First-principles data

Formula, Space group, Case, Functional, Remark, Result
diamond-cubic Ge, -, "Bi–vacancy pair (E center) (V_Ge–Bi_Ge), global-minimum configuration found for each charge state", HSE06, the spin is unsure, "lowest principal elastic dipole moment at charge -1 and EF = Ev (positive sign: defect expands the lattice) -3.1 eV; median eigenvalue of Pij for q = -1 and EF = Ev (positive = lattice expansion) -3.1 eV; largest eigenvalue of the defect force-dipole tensor at charge -1, with the Fermi level at the valence band edge (positive when the defect expands the lattice) -0.4 eV"
zinc-blende ZnSe, F-43m, "Ag on Zn's site, in its lowest form at each charge", DD-r²SCAN, not checked against measurements, "lowest principal value of the force dipole tensor at defect charge q = 0 (positive when it dilates the crystal) 0.4 eV; P2 (q = 0), elastic dipole tensor eigenvalue with P1 ≤ P2 ≤ P3 (positive for expansion) 4.0 eV; maximum eigenvalue of the elastic dipole tensor Pij for q = 0 (positive = expansive) 4.0 eV"